formula  symmetry  theory  result
HfFeIrTl intermetallic  F-43m  DFT (PBEsol)  bulk modulus 199 GPa
Sr2RuCdO6 (strontium ruthenium cadmium oxide)  C2/m  LAK  density of states within about 0.4 eV of the Fermi level 0.360 states/eV per atom; spin polarisation near the Fermi level 94.56 %; largest spin moment on one atom 1.595 μB